Simulation summary

| compound | case | theory | remark | result |
|---|---|---|---|---|
| the gas-phase reaction Sr(dmamp)2 → Sr(dmamp) + dmamp | dmamp: 1-dimethylamino-2-methyl-2-propoxo | a collision-limit estimate on r²SCAN-D4//PBE0-D3(BJ) | not checked against measurements | log10 of an upper bound on the high-pressure rate constant in s⁻¹ at 200 °C -21.6; log10 of an upper bound on the high-pressure rate constant in s⁻¹ at 300 °C -14.1; log10 of an upper bound on the high-pressure rate constant in s⁻¹ at 400 °C -8.8 |
| gas-phase reaction GeH3(NCO) → GeH3 + NCO | - | a collision-limit estimate on ωB97M(2)//PBE0-D3(BJ) | not checked against measurements | log10 of an upper bound on the high-pressure rate constant in s⁻¹ at 200 °C -28.0; log10 of an upper bound on the high-pressure rate constant in s⁻¹ at 300 °C -20.1; log10 of an upper bound on the high-pressure rate constant in s⁻¹ at 400 °C -14.5 |
| the gas-phase reaction MoO2(NEtMe)2 → MoO2(NEtMe) + NEtMe | - | a collision-limit estimate on ωB97M-V//PBE0-D3(BJ) | not checked against measurements | log10 of an upper bound on the high-pressure rate constant in s⁻¹ at 200 °C -14.2; log10 of an upper bound on the high-pressure rate constant in s⁻¹ at 300 °C -8.1; log10 of an upper bound on the high-pressure rate constant in s⁻¹ at 400 °C -3.9 |
| gas-phase reaction IrCp(CO)(N2) → IrCp(CO) + N2 | - | a collision-limit estimate on CCSD(T)//PBE0-D3(BJ) | not checked against measurements; a ground state's spin is unsure | log10 of an upper bound on the high-pressure rate constant in s⁻¹ at 200 °C 3.6; log10 of an upper bound on the high-pressure rate constant in s⁻¹ at 300 °C 6.1; log10 of an upper bound on the high-pressure rate constant in s⁻¹ at 400 °C 7.8 |
| the gas-phase reaction TiCl2(OH)2 → TiCl(OH)2 + Cl | - | a collision-limit estimate on ωB97M(2)//PBE0-D3(BJ) | not checked against measurements | log10 of an upper bound on the high-pressure rate constant in s⁻¹ at 200 °C -26.2; log10 of an upper bound on the high-pressure rate constant in s⁻¹ at 300 °C -18.6; log10 of an upper bound on the high-pressure rate constant in s⁻¹ at 400 °C -13.3 |
| gas-phase reaction Zr(MeCp)Et3 → Zr(MeCp)Et2 + Et | - | a collision-limit estimate on PBE0-D3(BJ) | not checked against measurements | log10 of an upper bound on the high-pressure rate constant in s⁻¹ at 200 °C -7.8; log10 of an upper bound on the high-pressure rate constant in s⁻¹ at 300 °C -3.0; log10 of an upper bound on the high-pressure rate constant in s⁻¹ at 400 °C 0.4 |
| gas-phase reaction LaCl2Br → LaCl2 + Br | - | a collision-limit estimate on r²SCAN-D4//PBE0-D3(BJ) | not checked against measurements | log10 of an upper bound on the high-pressure rate constant in s⁻¹ at 200 °C -34.0; log10 of an upper bound on the high-pressure rate constant in s⁻¹ at 300 °C -25.2; log10 of an upper bound on the high-pressure rate constant in s⁻¹ at 400 °C -19.0 |
| gas-phase reaction SnH3Et → SnH2Et + H | - | a collision-limit estimate on ωB97M(2)//PBE0-D3(BJ) | not checked against measurements | log10 of an upper bound on the high-pressure rate constant in s⁻¹ at 200 °C -18.5; log10 of an upper bound on the high-pressure rate constant in s⁻¹ at 300 °C -12.4; log10 of an upper bound on the high-pressure rate constant in s⁻¹ at 400 °C -8.0 |
| the gas-phase reaction Ti(NMe2) → Ti + NMe2 | - | a collision-limit estimate on CCSD(T)//PBE0-D3(BJ) | not checked against measurements; a ground state's spin is unsure; the program warned about an electronic state | log10 of an upper bound on the high-pressure rate constant in s⁻¹ at 200 °C -12.8; log10 of an upper bound on the high-pressure rate constant in s⁻¹ at 300 °C -7.7; log10 of an upper bound on the high-pressure rate constant in s⁻¹ at 400 °C -4.1 |
| the gas-phase reaction WOCl4(NCMe) → WOCl4 + MeCN | NCMe: acetonitrile | a collision-limit estimate on CCSD(T)//PBE0-D3(BJ) | not checked against measurements | log10 of an upper bound on the high-pressure rate constant in s⁻¹ at 200 °C 9.6; log10 of an upper bound on the high-pressure rate constant in s⁻¹ at 300 °C 10.9; log10 of an upper bound on the high-pressure rate constant in s⁻¹ at 400 °C 11.7 |
| gas-phase reaction Sn(allyl)Cl3 → SnCl3 + allyl | - | a collision-limit estimate on PBE0-D3(BJ) | not checked against measurements | log10 of an upper bound on the high-pressure rate constant in s⁻¹ at 200 °C -4.0; log10 of an upper bound on the high-pressure rate constant in s⁻¹ at 300 °C -0.1; log10 of an upper bound on the high-pressure rate constant in s⁻¹ at 400 °C 2.7 |
| gas-phase reaction VBr4 → VBr3 + Br | - | a collision-limit estimate on PBE0-D3(BJ) | not checked against measurements | log10 of an upper bound on the high-pressure rate constant in s⁻¹ at 200 °C -8.3; log10 of an upper bound on the high-pressure rate constant in s⁻¹ at 300 °C -3.8; log10 of an upper bound on the high-pressure rate constant in s⁻¹ at 400 °C -0.7 |
| gas-phase reaction SeMe(NCO) → SeMe + NCO | - | a collision-limit estimate on r²SCAN-D4//PBE0-D3(BJ) | not checked against measurements | log10 of an upper bound on the high-pressure rate constant in s⁻¹ at 200 °C -9.6; log10 of an upper bound on the high-pressure rate constant in s⁻¹ at 300 °C -4.8; log10 of an upper bound on the high-pressure rate constant in s⁻¹ at 400 °C -1.5 |
| the gas-phase reaction SbMeCl2 → SbCl2 + Me | - | a collision-limit estimate on CCSD(T)//PBE0-D3(BJ) | not checked against measurements | log10 of an upper bound on the high-pressure rate constant in s⁻¹ at 200 °C -9.4; log10 of an upper bound on the high-pressure rate constant in s⁻¹ at 300 °C -4.6; log10 of an upper bound on the high-pressure rate constant in s⁻¹ at 400 °C -1.3 |
| gas-phase reaction Rh(hfac)(CO)2 → Rh(hfac)(CO) + CO | hfac: hexafluoroacetylacetonato | a collision-limit estimate on ωB97M-V//PBE0-D3(BJ) | not checked against measurements | log10 of an upper bound on the high-pressure rate constant in s⁻¹ at 200 °C -3.6; log10 of an upper bound on the high-pressure rate constant in s⁻¹ at 300 °C 0.2; log10 of an upper bound on the high-pressure rate constant in s⁻¹ at 400 °C 2.9 |
| the gas-phase reaction CrI3 → CrI2 + I | - | a collision-limit estimate on r²SCAN-D4//PBE0-D3(BJ) | not checked against measurements | log10 of an upper bound on the high-pressure rate constant in s⁻¹ at 200 °C -3.7; log10 of an upper bound on the high-pressure rate constant in s⁻¹ at 300 °C -0.1; log10 of an upper bound on the high-pressure rate constant in s⁻¹ at 400 °C 2.4 |
| gas-phase reaction Ag(hfac)(N2) → Ag(hfac) + N2 | hfac: hexafluoroacetylacetonato | a collision-limit estimate on PBE0-D3(BJ) | not checked against measurements | log10 of an upper bound on the high-pressure rate constant in s⁻¹ at 200 °C 12.0; log10 of an upper bound on the high-pressure rate constant in s⁻¹ at 300 °C 12.8 |
| the gas-phase reaction In(NiPr2)3 → In(NiPr2)2 + NiPr2 | - | a collision-limit estimate on ωB97M-V//PBE0-D3(BJ) | not checked against measurements | log10 of an upper bound on the high-pressure rate constant in s⁻¹ at 200 °C -4.5; log10 of an upper bound on the high-pressure rate constant in s⁻¹ at 300 °C 0.0; log10 of an upper bound on the high-pressure rate constant in s⁻¹ at 400 °C 3.1 |
| the gas-phase reaction GaI → Ga + I | - | a collision-limit estimate on ωB97M(2)//PBE0-D3(BJ) | not checked against measurements; spin-orbit coupling is treated only roughly | log10 of an upper bound on the high-pressure rate constant in s⁻¹ at 200 °C -22.2; log10 of an upper bound on the high-pressure rate constant in s⁻¹ at 300 °C -15.8; log10 of an upper bound on the high-pressure rate constant in s⁻¹ at 400 °C -11.3 |
| gas-phase reaction Al(OtBu)3 → Al(OtBu)2 + OtBu | - | a collision-limit estimate on ωB97M-V//PBE0-D3(BJ) | not checked against measurements | log10 of an upper bound on the high-pressure rate constant in s⁻¹ at 200 °C -34.1; log10 of an upper bound on the high-pressure rate constant in s⁻¹ at 300 °C -24.4; log10 of an upper bound on the high-pressure rate constant in s⁻¹ at 400 °C -17.6 |
| the gas-phase reaction TiCl2(NH2)2 → TiCl2(NH2) + NH2 | - | a collision-limit estimate on CCSD(T)//PBE0-D3(BJ) | not checked against measurements | log10 of an upper bound on the high-pressure rate constant in s⁻¹ at 200 °C -19.6; log10 of an upper bound on the high-pressure rate constant in s⁻¹ at 300 °C -13.1; log10 of an upper bound on the high-pressure rate constant in s⁻¹ at 400 °C -8.5 |
| gas-phase reaction ZrCl3(dmae) → ZrCl3 + dmae | dmae: 2-dimethylaminoethoxo | a collision-limit estimate on ωB97M-V//PBE0-D3(BJ) | not checked against measurements | log10 of an upper bound on the high-pressure rate constant in s⁻¹ at 200 °C -39.3; log10 of an upper bound on the high-pressure rate constant in s⁻¹ at 300 °C -28.9; log10 of an upper bound on the high-pressure rate constant in s⁻¹ at 400 °C -21.6 |
| gas-phase reaction Pt(CO)3(CNMe) → Pt(CO)2(CNMe) + CO | CNMe: methyl isocyanide | a collision-limit estimate on PBE0-D3(BJ) | not checked against measurements | log10 of an upper bound on the high-pressure rate constant in s⁻¹ at 200 °C 11.7; log10 of an upper bound on the high-pressure rate constant in s⁻¹ at 300 °C 12.8 |
| gas-phase reaction Ti(NiPr2)4 → Ti(NiPr2)3 + NiPr2 | - | a collision-limit estimate on r²SCAN-D4//PBE0-D3(BJ) | not checked against measurements | log10 of an upper bound on the high-pressure rate constant in s⁻¹ at 200 °C -2.3; log10 of an upper bound on the high-pressure rate constant in s⁻¹ at 300 °C 2.0; log10 of an upper bound on the high-pressure rate constant in s⁻¹ at 400 °C 5.1 |
| gas-phase reaction Ta(OH)5 → Ta(OH)4 + OH | - | a collision-limit estimate on r²SCAN-D4//PBE0-D3(BJ) | not checked against measurements | log10 of an upper bound on the high-pressure rate constant in s⁻¹ at 200 °C -32.9; log10 of an upper bound on the high-pressure rate constant in s⁻¹ at 300 °C -23.9; log10 of an upper bound on the high-pressure rate constant in s⁻¹ at 400 °C -17.6 |
| gas-phase reaction Mg(NiPr2)2 → Mg(NiPr2) + NiPr2 | - | a collision-limit estimate on PBE0-D3(BJ) | not checked against measurements | log10 of an upper bound on the high-pressure rate constant in s⁻¹ at 200 °C -11.7; log10 of an upper bound on the high-pressure rate constant in s⁻¹ at 300 °C -6.0; log10 of an upper bound on the high-pressure rate constant in s⁻¹ at 400 °C -2.1 |
| the gas-phase reaction Ru(C2H4)(CO)4 → Ru(CO)4 + C2H4 | - | a collision-limit estimate on ωB97M-V//PBE0-D3(BJ) | not checked against measurements | log10 of an upper bound on the high-pressure rate constant in s⁻¹ at 200 °C 5.0; log10 of an upper bound on the high-pressure rate constant in s⁻¹ at 300 °C 7.4; log10 of an upper bound on the high-pressure rate constant in s⁻¹ at 400 °C 9.0 |
| the gas-phase reaction VCl3(NHtBu) → VCl3 + NHtBu | - | a collision-limit estimate on CCSD(T)//PBE0-D3(BJ) | not checked against measurements; the program warned about an electronic state | log10 of an upper bound on the high-pressure rate constant in s⁻¹ at 200 °C -16.1; log10 of an upper bound on the high-pressure rate constant in s⁻¹ at 300 °C -9.8; log10 of an upper bound on the high-pressure rate constant in s⁻¹ at 400 °C -5.4 |
| the gas-phase reaction B(NMe2)2 → B(NMe2) + NMe2 | - | a collision-limit estimate on ωB97M-V//PBE0-D3(BJ) | not checked against measurements | log10 of an upper bound on the high-pressure rate constant in s⁻¹ at 200 °C -15.1; log10 of an upper bound on the high-pressure rate constant in s⁻¹ at 300 °C -9.2; log10 of an upper bound on the high-pressure rate constant in s⁻¹ at 400 °C -5.0 |
| gas-phase reaction Mg(acnac)2 → Mg(acnac) + acnac | acnac: 4-methylamino-3-penten-2-onato | a collision-limit estimate on ωB97M-V//PBE0-D3(BJ) | not checked against measurements | log10 of an upper bound on the high-pressure rate constant in s⁻¹ at 200 °C -34.4; log10 of an upper bound on the high-pressure rate constant in s⁻¹ at 300 °C -24.7; log10 of an upper bound on the high-pressure rate constant in s⁻¹ at 400 °C -18.0 |
| gas-phase reaction WF2(OH)4 → WF(OH)4 + F | - | a collision-limit estimate on PBE0-D3(BJ) | not checked against measurements | log10 of an upper bound on the high-pressure rate constant in s⁻¹ at 200 °C -32.0; log10 of an upper bound on the high-pressure rate constant in s⁻¹ at 300 °C -23.5; log10 of an upper bound on the high-pressure rate constant in s⁻¹ at 400 °C -17.6 |
| gas-phase reaction Y(SMe)3 → Y(SMe)2 + SMe | - | a collision-limit estimate on ωB97M(2)//PBE0-D3(BJ) | not checked against measurements | log10 of an upper bound on the high-pressure rate constant in s⁻¹ at 200 °C -21.3; log10 of an upper bound on the high-pressure rate constant in s⁻¹ at 300 °C -14.2; log10 of an upper bound on the high-pressure rate constant in s⁻¹ at 400 °C -9.2 |